the reaction Ru(C2H5)Cp(CO)2* → RuCp(CO)2* + C2H5* on Ru(10-15) precovered with 8.9 NH per nm², 1.69 nm² cell by RPBE//rev-vdW-DF2 (remark: it binds differently on the clean surface) -> ΔETS relative to the clean surface (gas-phase reference for both) 2.94 eV
the reaction SiH3CH3* → SiH2CH3* + H* on Ni/Si-terminated NiSi(111) precovered with 1.3 iPr-amd per nm², 1.54 nm² cell, iPr-amd: N,N'-diisopropylacetamidinate by rev-vdW-DF2 (remark: this method missed its lab check on clean surfaces' barriers; only an estimate, as no saddle converged; the clean surface's cell may differ in width) -> ΔETS relative to the clean surface (gas-phase reference for both) -0.02 eV
reaction Ti(N(CH3)2)2Cl2* → Ti(N(CH3)2)Cl2* + N(CH3)2* on Si-terminated C54-TiSi2(111) precovered with 8.8 Cl per nm², A = 1.36 nm² by r²SCAN+rVV10//rev-vdW-DF2 (remark: the same calculation in rev-vdW-DF2 missed its lab check on clean surfaces' barriers; the surface itself rearranges; counts from the reactant's rearranged layer; the top may be too high, as its layer is in a higher form than the reactant's; the search may have missed a lower arrangement of the layer; may include a further rebuilding of the surface; DFT didn't follow the whole path; it binds differently on the clean surface) -> ΔETS relative to the clean surface (gas-phase reference for both) 5.03 eV
the reaction SiH2Cl2* → SiHCl2* + H* on Si-terminated PtSi(011) (axes b < a < c) precovered with 15.8 Si per nm², 1.58 nm² cell by r²SCAN+rVV10//rev-vdW-DF2 (remark: the same calculation in rev-vdW-DF2 missed its lab check on clean surfaces' barriers; the search may have missed a lower arrangement of the layer; it binds differently on the clean surface) -> ΔETS relative to the clean surface (gas-phase reference for both) 0.34 eV
surface step Si3H8* + Br* → SiH3SiH2SiH2* + HBr* on the Si-terminated (112) surface of tetragonal MoSi2 with 6.5 pre-adsorbed Br per nm², A = 1.24 nm² by rev-vdW-DF2 (remark: this method missed its lab check on clean surfaces' barriers; the layer has a lower arrangement that the search missed; the barrier may be too high, as the path starts above the reactants' lowest state; the surface itself rearranges; the layer rearranges into a higher form than its reference, and a lower one may exist) -> ΔETS relative to the clean surface (gas-phase reference for both) 1.70 eV
reaction MoCp(CO)2(NO)* → MoCp(CO)2* + NO* on Mo(321) precovered with 10.8 H per nm², A = 1.67 nm² by optB88-vdW//rev-vdW-DF2 (remark: the same calculation in rev-vdW-DF2 missed its lab check on clean surfaces' barriers; a lower path, on which other bonds change too, may exist; the clean surface's value is doubtful) -> ΔETS relative to the clean surface (gas-phase reference for both) 1.95 eV
WCl6(a) → WCl5(a) + Cl(a) on Si-terminated t-WSi2(112) predosed to a coverage of 18.5 W atoms/nm², A = 1.24 nm² by rev-vdW-DF2 (remark: this method missed its lab check on clean surfaces' barriers; the layer is metastable; only an estimate, as no saddle converged; the clean surface's value is doubtful; it binds differently on the clean surface) -> ΔETS relative to the clean surface (gas-phase reference for both) -3.26 eV
N2O(ads) → NO(ads) + N(ads) on MeCp-covered Rh(111) (1.9 MeCp/nm²), A = 1.57 nm² by rev-vdW-DF2 (remark: this method missed its lab check on clean surfaces' barriers; the clean surface's cell may differ in width) -> ΔETS relative to the clean surface (gas-phase reference for both) -0.10 eV
reaction Co(acac)2* + H* → Co(acac)* + Hacac* on Si-terminated CoSi2(111) precovered with 8.1 H per nm², 1.49 nm² cell, Hacac: acetylacetone (enol), acac: acetylacetonate by r²SCAN+rVV10//rev-vdW-DF2 (remark: the same calculation in rev-vdW-DF2 missed its lab check on clean surfaces' barriers; the layer has a lower arrangement that the search missed; the barrier may be too high, as the path starts above the reactants' lowest state; DFT didn't follow the whole path; the clean surface's cell may differ in width; the clean surface's value is doubtful) -> ΔETS relative to the clean surface (gas-phase reference for both) 0.78 eV
adsorbed HCHO → adsorbed CH2 + adsorbed O on Ir(111) bearing 2.5 Me-amd ligands per nm², 1.61 nm² cell, Me-amd: N,N'-dimethylacetamidinate by RPBE//rev-vdW-DF2 (remark: the clean surface's value is doubtful; the clean surface's cell may differ in width) -> ΔETS relative to the clean surface (gas-phase reference for both) 0.12 eV
elementary step SiH2I2* → SiHI2* + H* on the Si termination of Mo3Si(110) at 8.9 nm⁻² Cl precoverage, A = 1.35 nm² by r²SCAN+rVV10//rev-vdW-DF2 (remark: the same calculation in rev-vdW-DF2 missed its lab check on clean surfaces' barriers; the barrier may be too high, as the path starts above the reactants' lowest state; the surface itself rearranges; the layer rearranges into a higher form than its reference, and a lower one may exist; it binds differently on the clean surface) -> ΔETS relative to the clean surface (gas-phase reference for both) 4.09 eV
the reaction Si3H8* → SiH3SiH2SiH2* + H* on Si-terminated MnP-type RhSi(011) (axes b < a < c) precovered with 4.4 PF3 per nm², 1.58 nm² cell by optB88-vdW//rev-vdW-DF2 (remark: the same calculation in rev-vdW-DF2 missed its lab check on clean surfaces' barriers; the saddle has no imaginary mode on a rigid slab; the clean surface was searched harder than the layer; it binds differently on the clean surface) -> ΔETS relative to the clean surface (gas-phase reference for both) 0.45 eV
reaction AlH(CH3)2* → Al(CH3)2* + H* on Al-terminated RuAl(100) precovered with 2.5 Me-amd per nm², 1.61 nm² cell, Me-amd: N,N'-dimethylacetamidinate by r²SCAN+rVV10//rev-vdW-DF2 (remark: the same calculation in rev-vdW-DF2 missed its lab check on clean surfaces' barriers; the clean surface's cell may differ in width) -> ΔETS relative to the clean surface (gas-phase reference for both) 0.10 eV
reaction Al(CH3)3* → Al(CH3)2* + CH3* on Al/Sc-terminated Al3Sc(111) precovered with 2.5 (MeCp) per nm², A = 2.03 nm² by optB88-vdW//rev-vdW-DF2 (remark: the same calculation in rev-vdW-DF2 missed its lab check on clean surfaces' barriers; the surface itself rearranges; the layer rearranges into a higher form than its reference, and a lower one may exist; may include a further rebuilding of the surface; it binds differently on the clean surface; the clean surface's cell may differ in width) -> ΔETS relative to the clean surface (gas-phase reference for both) 0.62 eV
the reaction H2O* + O* → 2 OH* on Al/Rh-terminated RhAl(110) precovered with 6.9 Al(CH3) per nm², 1.01 nm² cell by rev-vdW-DF2 (remark: this method missed its lab check on clean surfaces' barriers; the surface itself rearranges; the layer rearranges into a higher form than its reference, and a lower one may exist; it binds differently on the clean surface) -> ΔETS relative to the clean surface (gas-phase reference for both) 1.89 eV
reaction AlH(CH3)2* → Al(CH3)2* + H* on Al-terminated γ-TiAl(110) precovered with 7.3 I per nm², A = 1.37 nm² by r²SCAN+rVV10//rev-vdW-DF2 (remark: the same calculation in rev-vdW-DF2 missed its lab check on clean surfaces' barriers; the layer has a lower arrangement that the search missed; the surface itself rearranges; counts from the reactant's rearranged layer; the search may have missed a lower arrangement of the layer; may include a further rebuilding of the surface; the barrier may be too low, as DFT didn't follow the whole path; the slab's lower magnetic state isn't used; it binds differently on the clean surface) -> ΔETS relative to the clean surface (gas-phase reference for both) 0.98 eV